Relaxed structures from a DFT study of interstitial V at the perfect 60° dislocation in Si (Fd-3m)

They can include metastable forms and reference structures, such as a clean host or a free molecule. Learned potentials proposed many of the starting structures, and made any amorphous part.

The defect in the dipole's cell (Si576V, charge +1, net moment 4 μB), relaxed in r2SCAN:
577
Lattice="18.2425 -18.9558 -1.0481 21.6862 18.9558 0.6063 0 0 15.3992" pbc="T T T"
Si 23.827 -0.402 -0.183
Si 25.968 0.443 -0.193
Si 17.627 -2.761 -0.061
Si 19.827 -16.198 0.006
Si 22.11 -15.4 0.02
Si 20.053 -6.713 0.05
Si 22.264 -5.921 0.048
Si 15.477 -3.595 0.006
Si 22.105 -3.557 -0.034
Si 24.313 -2.739 -0.014
Si 15.584 -15.361 0.062
Si 15.669 -13.025 0.134
Si 22.276 -13.033 0.069
Si 24.548 -12.273 0.111
Si 17.874 -12.22 0.085
Si 17.903 -9.868 0.105
Si 24.591 -9.88 0.108
Si 20.112 -9.072 0.08
Si 13.5 -6.828 0.144
Si 26.831 -6.664 0.122
Si 15.642 -5.947 0.086
Si 29.057 -3.342 0.137
Si 11.297 -3.178 0.142
Si 13.543 -9.145 0.173
Si 26.845 -9.086 0.167
Si 29.079 -5.787 0.186
Si 11.343 -9.87 0.34
Si 31.479 -2.694 0.344
Si 10.891 -0.93 0.33
Si 9.127 -6.142 0.48
Si 32.253 -0.425 0.463
Si 38.796 -0.427 0.51
Si 34.566 0.347 0.517
Si 6.912 -6.78 0.602
Si 9.143 -3.857 0.586
V 32.729 2.097 0.713
Si 35.118 2.719 0.711
Si 4.986 -2.745 0.754
Si 30.764 3.862 0.863
Si 33.031 6.78 0.874
Si 5.433 -0.41 0.967
Si 7.708 0.309 1.037
Si 1.143 0.416 0.971
Si 30.82 6.144 1.012
Si 29.038 0.899 1.144
Si 8.4 2.617 1.132
Si 28.595 9.87 1.138
Si 10.842 3.287 1.341
Si 10.841 5.739 1.296
Si 26.435 6.82 1.339
Si 13.084 9.054 1.314
Si 26.396 9.139 1.308
Si 24.298 13.069 1.348
Si 28.634 3.144 1.359
Si 17.676 5.91 1.433
Si 24.294 5.936 1.396
Si 13.093 6.629 1.36
Si 19.888 6.708 1.432
Si 19.835 9.071 1.4
Si 15.34 9.856 1.374
Si 22.045 9.878 1.376
Si 15.385 12.25 1.371
Si 22.093 12.238 1.394
Si 17.658 13.015 1.412
Si 24.453 15.421 1.417
Si 15.623 2.724 1.495
Si 22.31 2.746 1.543
Si 17.831 3.545 1.515
Si 24.459 3.584 1.477
Si 17.824 15.382 1.461
Si 20.108 16.188 1.474
Si 13.976 -0.458 1.674
Si 20.54 -0.413 1.727
Si 16.115 0.387 1.663
Si 22.718 0.405 1.735
Si 27.178 -0.306 1.76
Si 18.771 -15.389 1.944
Si 18.755 -3.567 1.88
Si 25.535 -3.504 1.945
Si 14.376 -2.807 1.926
Si 20.939 -2.761 1.869
Si 16.541 -16.236 1.978
Si 18.939 -13.03 2.001
Si 21.176 -12.232 1.996
Si 21.222 -9.866 2.006
Si 16.797 -9.095 2.036
Si 23.459 -9.08 2.023
Si 16.737 -6.742 2.011
Si 23.418 -6.701 1.986
Si 18.922 -5.927 1.967
Si 25.651 -5.889 2.024
Si 12.363 -3.905 2.046
Si 27.775 -2.621 2.004
Si 14.581 -12.259 2.069
Si 14.611 -9.921 2.095
Si 27.971 -9.929 2.111
Si 30.22 -6.633 2.136
Si 12.435 -6.187 2.122
Si 32.507 -5.892 2.242
Si 10.237 -9.161 2.305
Si 32.626 -3.507 2.281
Si 34.969 -2.775 2.342
Si 31.135 0.668 2.291
Si 10.23 -6.86 2.366
Si 8.123 -2.952 2.546
Si 35.527 -0.454 2.455
Si 37.778 0.387 2.452
Si 5.862 -5.962 2.55
Si 5.936 -3.635 2.647
Si 33.969 3.598 2.648
Si 10.845 -0.898 2.775
Si 31.696 2.948 2.81
Si 34.057 5.936 2.756
Si 2.186 -0.396 2.896
Si 4.475 0.407 2.935
Si 8.567 -0.67 2.958
Si 4.953 2.743 2.993
Si 29.71 6.836 2.98
Si 29.697 9.139 3.035
Si 7.3 3.463 3.059
Si 7.42 5.853 3.092
Si 27.548 6.049 3.244
Si 9.708 6.593 3.197
Si 11.958 9.892 3.221
Si 25.306 9.937 3.226
Si 12.15 2.622 3.322
Si 14.286 5.874 3.306
Si 16.52 6.689 3.345
Si 23.189 6.728 3.32
Si 16.48 9.068 3.308
Si 23.135 9.083 3.294
Si 18.719 9.856 3.325
Si 18.769 12.225 3.334
Si 25.342 12.264 3.258
Si 21.009 13.029 3.329
Si 25.553 2.793 3.421
Si 14.397 3.492 3.385
Si 21.176 3.557 3.448
Si 27.638 3.724 3.383
Si 21.006 5.916 3.363
Si 21.183 15.39 3.387
Si 23.427 16.222 3.369
Si 12.69 0.304 3.502
Si 18.993 2.747 3.462
Si 17.223 -0.423 3.63
Si 19.387 0.4 3.623
Si 23.924 -0.394 3.684
Si 26.091 0.485 3.688
Si 22.105 -3.555 3.816
Si 17.635 -2.766 3.796
Si 24.32 -2.742 3.84
Si 19.827 -16.195 3.859
Si 15.465 -15.423 3.894
Si 22.108 -15.392 3.87
Si 22.275 -13.027 3.919
Si 17.846 -12.246 3.933
Si 20.103 -9.082 3.929
Si 20.049 -6.718 3.897
Si 15.641 -5.954 3.941
Si 22.262 -5.922 3.897
Si 15.488 -3.6 3.851
Si 11.219 -2.998 3.856
Si 15.636 -13.072 3.972
Si 24.548 -12.267 3.958
Si 17.891 -9.886 3.954
Si 24.593 -9.875 3.956
Si 26.848 -9.079 4.016
Si 13.512 -6.868 4.049
Si 26.836 -6.655 3.971
Si 29.086 -5.771 4.031
Si 29.073 -3.32 3.982
Si 13.547 -9.178 4.053
Si 11.344 -9.907 4.192
Si 31.494 -2.649 4.186
Si 32.083 -0.316 4.227
Si 9.136 -6.096 4.319
Si 34.414 0.398 4.324
Si 6.921 -6.752 4.444
Si 9.134 -3.798 4.411
Si 38.808 -0.429 4.365
Si 34.924 2.718 4.55
Si 5.011 -2.746 4.62
Si 33.028 6.737 4.73
Si 1.134 0.421 4.816
Si 30.779 3.809 4.812
Si 5.533 -0.422 4.857
Si 30.807 6.108 4.863
Si 7.878 0.287 4.975
Si 8.433 2.623 4.993
Si 28.597 9.895 4.983
Si 26.422 6.859 5.133
Si 26.393 9.17 5.127
Si 10.857 3.295 5.2
Si 10.847 5.744 5.151
Si 24.295 5.943 5.24
Si 13.098 6.632 5.211
Si 13.087 9.056 5.166
Si 15.341 9.856 5.225
Si 22.046 9.878 5.227
Si 15.388 12.249 5.222
Si 22.094 12.239 5.246
Si 24.304 13.065 5.209
Si 15.613 2.724 5.343
Si 28.702 2.971 5.334
Si 24.445 3.588 5.332
Si 17.673 5.907 5.285
Si 19.886 6.705 5.285
Si 19.835 9.07 5.252
Si 17.661 13.011 5.261
Si 17.826 15.376 5.308
Si 24.468 15.42 5.279
Si 20.108 16.187 5.319
Si 22.299 2.751 5.387
Si 17.828 3.54 5.367
Si 13.844 -0.503 5.497
Si 16.011 0.376 5.498
Si 20.55 -0.415 5.558
Si 22.714 0.409 5.552
Si 18.759 -3.571 5.734
Si 20.942 -2.762 5.72
Si 27.244 -0.326 5.682
Si 16.503 -16.233 5.806
Si 18.748 -15.4 5.789
Si 18.927 -13.04 5.849
Si 21.167 -12.239 5.846
Si 23.414 -6.706 5.836
Si 18.93 -5.929 5.818
Si 12.291 -3.736 5.809
Si 25.536 -3.512 5.797
Si 14.378 -2.81 5.763
Si 14.6 -12.273 5.922
Si 21.217 -9.871 5.855
Si 16.803 -9.093 5.886
Si 23.456 -9.086 5.873
Si 16.746 -6.739 5.862
Si 12.387 -6.061 5.938
Si 25.649 -5.894 5.876
Si 27.783 -2.645 5.861
Si 14.632 -9.947 5.954
Si 27.974 -9.92 5.961
Si 30.226 -6.618 5.984
Si 10.243 -9.148 6.141
Si 32.513 -5.874 6.087
Si 32.635 -3.482 6.122
Si 10.223 -6.844 6.203
Si 34.981 -2.762 6.186
Si 31.37 0.642 6.235
Si 35.465 -0.427 6.25
Si 37.751 0.386 6.284
Si 5.878 -5.954 6.405
Si 8.184 -2.952 6.421
Si 29.092 0.872 6.41
Si 5.979 -3.625 6.511
Si 34.008 3.621 6.526
Si 31.828 2.92 6.63
Si 34.082 5.947 6.626
Si 2.168 -0.393 6.727
Si 4.437 0.417 6.746
Si 4.952 2.748 6.835
Si 29.705 6.857 6.819
Si 8.768 -0.728 6.916
Si 7.3 3.478 6.9
Si 7.419 5.865 6.938
Si 29.701 9.156 6.874
Si 9.709 6.602 7.046
Si 27.565 3.892 7.141
Si 27.502 6.175 7.058
Si 23.14 9.086 7.145
Si 11.962 9.903 7.07
Si 25.323 9.913 7.086
Si 25.359 12.251 7.114
Si 12.153 2.592 7.181
Si 14.394 3.482 7.238
Si 14.283 5.867 7.159
Si 21.015 5.914 7.215
Si 16.517 6.686 7.196
Si 23.198 6.732 7.17
Si 16.478 9.066 7.159
Si 18.716 9.855 7.175
Si 18.767 12.223 7.185
Si 21.005 13.027 7.179
Si 21.175 15.388 7.234
Si 23.413 16.226 7.212
Si 18.996 2.746 7.313
Si 25.555 2.79 7.257
Si 21.18 3.554 7.303
Si 17.221 -0.419 7.446
Si 12.753 0.278 7.425
Si 23.82 -0.405 7.519
Si 19.398 0.4 7.455
Si 25.959 0.441 7.509
Si 17.626 -2.761 7.638
Si 19.818 -16.2 7.705
Si 22.105 -15.401 7.719
Si 20.048 -6.721 7.749
Si 22.259 -5.926 7.748
Si 15.476 -3.596 7.706
Si 22.103 -3.561 7.666
Si 24.312 -2.741 7.686
Si 15.487 -15.43 7.761
Si 15.642 -13.08 7.831
Si 22.274 -13.033 7.769
Si 24.548 -12.271 7.81
Si 17.846 -12.247 7.785
Si 17.892 -9.888 7.804
Si 24.593 -9.877 7.807
Si 20.102 -9.084 7.78
Si 13.5 -6.83 7.843
Si 26.84 -6.652 7.821
Si 15.641 -5.948 7.785
Si 29.091 -3.31 7.84
Si 11.297 -3.178 7.841
Si 13.542 -9.148 7.872
Si 26.849 -9.078 7.867
Si 29.093 -5.764 7.885
Si 11.344 -9.881 8.039
Si 31.531 -2.642 8.05
Si 10.892 -0.93 8.03
Si 9.129 -6.146 8.18
Si 38.794 -0.425 8.21
Si 32.231 -0.338 8.157
Si 34.504 0.392 8.216
Si 6.911 -6.776 8.301
Si 9.144 -3.859 8.286
Si 34.957 2.726 8.42
Si 4.986 -2.746 8.455
Si 30.789 3.847 8.562
Si 33.031 6.769 8.573
Si 5.433 -0.411 8.668
Si 7.708 0.309 8.737
Si 1.143 0.413 8.671
Si 30.816 6.131 8.696
Si 8.401 2.618 8.832
Si 28.593 9.875 8.835
Si 29.044 0.909 8.857
Si 28.642 3.158 9.037
Si 10.843 3.288 9.041
Si 10.842 5.741 8.995
Si 26.437 6.821 9.036
Si 13.086 9.058 9.014
Si 26.396 9.139 9.006
Si 24.298 13.069 9.048
Si 17.677 5.911 9.133
Si 24.296 5.937 9.096
Si 13.095 6.631 9.059
Si 19.888 6.708 9.132
Si 19.835 9.071 9.1
Si 15.341 9.861 9.073
Si 22.045 9.879 9.076
Si 22.092 12.239 9.094
Si 15.387 12.257 9.071
Si 17.661 13.017 9.111
Si 24.452 15.421 9.116
Si 15.624 2.724 9.196
Si 22.309 2.746 9.244
Si 17.832 3.546 9.216
Si 24.457 3.584 9.177
Si 17.828 15.385 9.159
Si 20.113 16.188 9.173
Si 13.976 -0.457 9.373
Si 20.54 -0.413 9.428
Si 16.115 0.388 9.363
Si 22.718 0.405 9.437
Si 27.182 -0.299 9.456
Si 18.757 -15.397 9.645
Si 18.755 -3.567 9.579
Si 25.54 -3.502 9.643
Si 14.376 -2.807 9.625
Si 20.939 -2.761 9.568
Si 16.521 -16.238 9.667
Si 18.932 -13.037 9.699
Si 21.17 -12.236 9.695
Si 21.22 -9.869 9.704
Si 16.798 -9.094 9.734
Si 23.458 -9.081 9.722
Si 16.738 -6.741 9.71
Si 23.418 -6.701 9.684
Si 18.922 -5.927 9.666
Si 25.653 -5.886 9.722
Si 12.363 -3.905 9.745
Si 27.781 -2.613 9.7
Si 14.583 -12.258 9.763
Si 14.615 -9.921 9.792
Si 27.973 -9.924 9.81
Si 30.227 -6.624 9.835
Si 12.435 -6.187 9.82
Si 32.515 -5.883 9.946
Si 10.241 -9.166 10.004
Si 32.635 -3.495 9.983
Si 34.983 -2.768 10.046
Si 31.165 0.697 9.979
Si 10.232 -6.865 10.066
Si 35.508 -0.44 10.131
Si 8.123 -2.953 10.245
Si 37.773 0.38 10.155
Si 5.862 -5.962 10.251
Si 5.936 -3.636 10.348
Si 31.772 2.923 10.398
Si 33.97 3.614 10.366
Si 10.845 -0.898 10.475
Si 34.065 5.943 10.468
Si 2.186 -0.397 10.597
Si 4.475 0.406 10.635
Si 8.567 -0.671 10.657
Si 4.953 2.743 10.691
Si 29.712 6.846 10.663
Si 29.697 9.146 10.73
Si 7.3 3.464 10.758
Si 7.421 5.855 10.791
Si 27.552 6.054 10.942
Si 9.709 6.596 10.896
Si 11.961 9.898 10.92
Si 25.307 9.937 10.926
Si 12.15 2.623 11.021
Si 14.286 5.874 11.005
Si 16.52 6.69 11.045
Si 23.19 6.729 11.019
Si 16.48 9.07 11.008
Si 23.135 9.084 10.994
Si 18.719 9.857 11.024
Si 18.77 12.225 11.033
Si 25.342 12.263 10.959
Si 21.009 13.03 11.03
Si 25.557 2.793 11.119
Si 14.397 3.492 11.084
Si 21.177 3.558 11.15
Si 27.641 3.728 11.065
Si 21.007 5.916 11.064
Si 21.183 15.391 11.09
Si 23.428 16.221 11.071
Si 12.69 0.304 11.202
Si 18.994 2.747 11.163
Si 17.222 -0.423 11.33
Si 19.386 0.4 11.323
Si 23.929 -0.392 11.386
Si 26.098 0.486 11.387
Si 22.106 -3.554 11.514
Si 17.635 -2.766 11.495
Si 24.321 -2.741 11.536
Si 19.828 -16.195 11.555
Si 15.471 -15.424 11.601
Si 22.109 -15.392 11.568
Si 22.276 -13.027 11.617
Si 17.847 -12.245 11.633
Si 20.104 -9.081 11.628
Si 20.05 -6.717 11.595
Si 15.641 -5.954 11.64
Si 22.263 -5.921 11.595
Si 15.488 -3.6 11.551
Si 11.22 -2.998 11.555
Si 15.638 -13.072 11.668
Si 24.548 -12.266 11.657
Si 17.892 -9.885 11.652
Si 24.593 -9.874 11.655
Si 13.546 -9.179 11.749
Si 26.848 -9.079 11.715
Si 13.512 -6.868 11.747
Si 26.836 -6.654 11.669
Si 29.087 -5.769 11.73
Si 29.076 -3.318 11.68
Si 11.343 -9.91 11.898
Si 31.496 -2.644 11.893
Si 32.08 -0.307 11.925
Si 9.136 -6.097 12.017
Si 34.413 0.398 12.02
Si 6.922 -6.755 12.145
Si 9.134 -3.798 12.11
Si 38.805 -0.429 12.069
Si 5.011 -2.747 12.32
Si 34.932 2.716 12.257
Si 30.739 3.83 12.322
Si 33.029 6.733 12.435
Si 1.132 0.421 12.517
Si 5.533 -0.422 12.557
Si 30.802 6.118 12.554
Si 7.878 0.288 12.674
Si 8.433 2.624 12.692
Si 28.599 9.892 12.683
Si 10.847 5.744 12.849
Si 26.425 6.859 12.833
Si 26.394 9.17 12.828
Si 10.857 3.295 12.899
Si 24.297 5.944 12.94
Si 13.097 6.632 12.91
Si 13.087 9.056 12.865
Si 15.341 9.856 12.925
Si 22.046 9.878 12.927
Si 15.388 12.248 12.924
Si 22.094 12.239 12.946
Si 24.304 13.065 12.909
Si 15.612 2.724 13.043
Si 28.708 2.979 13.027
Si 24.452 3.59 13.032
Si 17.673 5.907 12.984
Si 19.886 6.705 12.985
Si 19.835 9.071 12.952
Si 17.662 13.009 12.962
Si 17.828 15.373 13.012
Si 24.468 15.42 12.981
Si 20.109 16.186 13.025
Si 22.305 2.753 13.088
Si 17.828 3.54 13.066
Si 13.844 -0.503 13.196
Si 16.011 0.376 13.198
Si 20.552 -0.414 13.258
Si 22.716 0.41 13.251
Si 18.76 -3.57 13.433
Si 20.943 -2.76 13.418
Si 27.261 -0.326 13.381
Si 16.529 -16.231 13.497
Si 18.765 -15.391 13.489
Si 18.936 -13.032 13.547
Si 21.174 -12.235 13.545
Si 23.415 -6.704 13.535
Si 18.931 -5.927 13.517
Si 12.291 -3.736 13.509
Si 25.532 -3.511 13.494
Si 14.378 -2.811 13.463
Si 14.604 -12.268 13.617
Si 21.22 -9.867 13.554
Si 16.805 -9.091 13.585
Si 23.458 -9.084 13.571
Si 16.746 -6.737 13.561
Si 12.387 -6.062 13.637
Si 25.649 -5.894 13.574
Si 27.779 -2.65 13.555
Si 14.63 -9.942 13.652
Si 27.971 -9.923 13.66
Si 30.221 -6.626 13.683
Si 10.241 -9.144 13.841
Si 32.507 -5.884 13.79
Si 32.627 -3.494 13.819
Si 10.221 -6.84 13.903
Si 34.971 -2.774 13.889
Si 35.475 -0.446 13.927
Si 37.75 0.391 13.99
Si 31.396 0.663 13.953
Si 5.879 -5.956 14.106
Si 8.184 -2.951 14.119
Si 29.109 0.884 14.111
Si 5.98 -3.626 14.211
Si 31.745 3.047 14.171
Si 34.028 3.615 14.235
Si 34.084 5.946 14.34
Si 2.167 -0.393 14.428
Si 4.436 0.418 14.445
Si 4.952 2.748 14.534
Si 29.707 6.848 14.52
Si 8.768 -0.727 14.615
Si 7.3 3.478 14.599
Si 7.419 5.864 14.637
Si 29.703 9.151 14.576
Si 9.708 6.6 14.745
Si 27.58 3.894 14.844
Si 27.502 6.176 14.762
Si 23.14 9.085 14.845
Si 11.959 9.897 14.769
Si 25.324 9.913 14.786
Si 25.36 12.25 14.814
Si 12.152 2.591 14.88
Si 14.393 3.481 14.937
Si 14.282 5.866 14.858
Si 21.015 5.914 14.914
Si 16.516 6.684 14.895
Si 23.198 6.732 14.87
Si 16.478 9.064 14.858
Si 18.716 9.854 14.875
Si 18.766 12.221 14.885
Si 21.004 13.026 14.88
Si 21.175 15.386 14.937
Si 23.412 16.226 14.913
Si 18.997 2.747 15.012
Si 25.565 2.793 14.959
Si 21.181 3.554 15.002
Si 17.221 -0.419 15.145
Si 12.753 0.278 15.125
Si 19.398 0.4 15.154
